Computed values

Calculations on CdCuAgGeS4 in No. 82 with rSCAN yield a heat of formation of -0.49 eV per atom.
Calculations on NiTaSi in No. 216 (-2% (001) biaxial strain) with r²SCAN (remark: doubtful) yield a phonon-limited in-plane resistivity ρab at 300 K of 65.68 μΩ-cm, a c-axis electron-phonon resistivity at 300 K of 74.47 μΩ-cm, an electron-phonon coupling strength λ of 1.166 and an average distance an electron travels between collisions at 300 K of 1.571 nm.
With r²SCAN, we obtain for GaScAg2SSe3 in No. 1 (remark: without LO-TO splitting) a highest optical phonon frequency at Γ of 349 cm⁻¹.
Calculations on AlSb (aluminum antimonide) in No. 194 (+2% (0001) biaxial strain) with PBEsol (remark: doubtful) yield an energy difference ΔE with respect to the unstrained lattice of 4.645 meV atom⁻¹.
Calculations on AgSn3 in R-3m with PET-OMat-S (machine-learned potential) yield a heat of formation of 0.08 eV per atom.
Calculations on CdPb3Te3S in No. 47 with HSE06 yield a heat of formation of -0.45 eV per atom.
With LDA, we obtain for Mo2Cr3Fe in R-3m (at 12 GPa) a volume of 11.7 A^3/atom.
With LDA, we obtain for antiperovskite Li3SeF a volume of 11.9 A^3/atom.
With PET-MAD-S 1.6 (machine-learned potential), we obtain for CdCsAs in No. 12 (remark: doubtful: it relaxed to a cell whose proportions differ from the given one's by over 8%) a volume of 37.5 A^3/atom.
Calculations on MoW4Ta2 in No. 166 (uniaxial strain ε = +1.6% along [0001]) with r²SCAN (remark: without LO-TO splitting) yield a highest optical phonon frequency at Γ of 240 cm⁻¹.
Calculations on ZnIrHfMg in No. 216 with optB88-vdW yield a N(E) within ~0.2 eV of EF of 0.562 states/eV per atom and an average Fermi velocity of 4.900 10⁵ m/s.
Calculations on Cu5Ag in No. 189 (with the lattice vectors of AgZn5) with PBEsol (remark: doubtful: a control may not isolate what it is meant to, or may not be quite as described) yield a ρ(300 K) of 6.4 μΩ-cm.
Calculations on SiH3Br (silyl bromide) in No. 36 (at a pressure of 3 GPa) with HSE06+D3 yield a unit cell dimension a of 6.635 Å, a length of lattice vector b of 5.323 Å, a c-axis lattice parameter of 8.126 Å, a theoretical density of 2.569 g cm⁻³, an average nearest-neighbor distance of 1.621 Å and a shortest bond length from Br to its first coordination sphere of 2.239 Å.
With HSE06+BSE, we obtain for BaSrY4O8 in F-43m an index of refraction at 589 nm (excitons included) of 2.012.
Calculations on ordered ZnSnP1.5Sb0.5 in No. 5 with HSE06 yield a unit cell dimension a of 13.01 Å, a length of lattice vector b of 5.824 Å, a c-axis lattice parameter of 5.842 Å, a theoretical density of 4.886 g cm⁻³, an average nearest-neighbor distance of 2.462 Å and a conventional unit cell angle β of 116.5 °.
Calculations on Si5C3 in No. 160 (uniaxial strain ε = +2% along [0001]) with MACE-MPA-0 (machine-learned potential) yield a volume of 12.3 A^3/atom.
With HSE06, we obtain for NbHfSi2C4 in No. 156 (remark: without LO-TO splitting) a highest optical phonon frequency at Γ of 826 cm⁻¹.
With r²SCAN, we obtain for LaAu2ZnGa in I-4m2 a N(E) within ~0.2 eV of EF of 0.605 states/eV per atom, a free-carrier plasma energy averaged over all directions of 5.240 eV, a ħω_p,ab of 5.717 eV, an unscreened plasma frequency along c of 4.125 eV, an orientation-averaged ρλ product of 11.40 10⁻¹⁶ Ω m² and a product of resistivity and electron mean free path in the ab plane of 9.354 10⁻¹⁶ Ω m².
With TASK, we obtain for InSnRbBr4Cl2 in No. 5 a calculated bandgap of 3.25 eV.
Calculations on WNb4 in No. 166 with optB88-vdW yield a N(E) within ~0.2 eV of EF of 1.156 states/eV per atom.
With PET-OMAD-S+D3(BJ) (machine-learned potential), we obtain for ordered Mg0.125Hg0.25Zn0.625S in No. 156 a GH of 24.46 GPa, a Young's modulus E in the Hill approximation of 65.94 GPa, an elastic stiffness coefficient c11 of 102.9 GPa, an elastic stiffness coefficient c12 of 57.21 GPa, an elastic stiffness coefficient c13 of 50.31 GPa and an elastic stiffness coefficient c33 of 131.5 GPa.
With PBEsol, we obtain for CrAu2O2 in No. 164 (with the lattice vectors of Ag2CrO2) (remark: without LO-TO splitting) a highest optical phonon frequency at Γ of 570 cm⁻¹.
With SevenNet-l3i5 (machine-learned potential), we obtain for CdLuNO in Pmma (remark: without LO-TO splitting) a highest optical phonon frequency at Γ of 511 cm⁻¹.
Calculations on CuPt-ordered Ga0.5Al0.5As (+0.75% (0001) biaxial strain) with GFN1-xTB (tight binding) yield a volume of 23.1 A^3/atom.